CuPbSTe in R3m by r²SCAN+rVV10 → density of states within about 0.2 eV of the Fermi level 0.576 states/eV per atom, mean Fermi velocity 6.378 10⁵ m/s
ordered Sn0.1Si0.4Ge0.5 in #160, +2% equibiaxial strain in (11-20), other strain components zero by GFN1-xTB (tight binding) (remark: doubtful: the k-mesh, or the interpolation on it, may be too coarse) → density of states within about 0.2 eV of the Fermi level 0.062 states/eV per atom